[HSE06] 2H-BaNiO3 (P63/mmc): calculated band gap = 3.34 eV
[Meep, on r2SCAN with the gap of HSE06] hexagonal SrMg2N2 (P6_3/mmc, No. 194): wire-grid extinction ratio (ER) at λ = 193 nm = 36.9 dB, 193 nm transmittance as a wire-grid polarizer = 27 %
[PBE0] NaScTi2O6 (P312): net magnetization = 0.00 Bohr magnetons per atom
[r2SCAN] tetragonal LuCo2Si2 (P4/nmm, No. 129): ρ = 8.35 g/cm³, E_hull (compound itself excluded from the hull) = 80 meV/atom, cohesive energy = 5.30 eV atom⁻¹, density of states at the Fermi level = 0.69 per eV per atom
[r2SCAN] Zr4BeB7 (P6/mmm): formation energy per atom = -0.97 eV atom⁻¹
[HSE06 with spin-orbit coupling] trigonal Ge2Bi2Po3Te2 (P-3m1, No. 164): decrease in the HSE06 bandgap on including SOC = 0.65 eV
[r2SCAN+rVV10] monoclinic Se8S (21-3) surface (C2, No. 5): surface energy γ = 0.25 J/m²
[a fit to the RPA's screening (on r2SCAN's bands)] orthorhombic PbSnS2 (Pmc2_1, No. 26): inverse screening length = 1.22 Å⁻¹
[r2SCAN] orthorhombic Rb2CdZn2GeTe6 (P2_12_12_1, No. 19): ρ = 5.00 g/cm³, E_hull (compound itself excluded from the hull) = 75 meV/atom, cohesive energy = 2.53 eV atom⁻¹
[r2SCAN] rhombohedral Mg3GaN3 (R3m, No. 160): calculated band gap = 1.71 eV
[r2SCAN] pyrite-type osmium ditelluride: shear modulus = 98 GPa, Young's modulus = 239 GPa
[r2SCAN] cubic cadmium(II) selenide (F-43m, No. 216): ρ = 5.51 g/cm³, E_hull (compound itself excluded from the hull) = -415 meV/atom, cohesive energy = 2.56 eV atom⁻¹ [lab value: density = 5.66 g/cm³ (zinc blende); CdSe (P63mc): cohesive energy = 2.46 eV per atom (Born-Haber cycle)]